CH3C(CH2)CH3* on Al/Ru-terminated RuAl(110) | rev-vdW-DF2 | zero-point energy change on adsorption -0.01 eV | net Bader charge on the adsorbate -0.44 e | work function change on adsorption (one adsorbate per 1.01 nm²) -0.51 eV | highest harmonic wavenumber of the adsorbate 2997 cm-1
CuI adsorbed on Al/Cu-terminated θ-CuAl2(101) | rev-vdW-DF2 | zero-point energy change on adsorption 0.02 eV | net Bader charge on the adsorbate -1.32 e | work function change on adsorption (one adsorbate per 1.41 nm²) -0.03 eV | highest harmonic wavenumber of the adsorbate 174 cm-1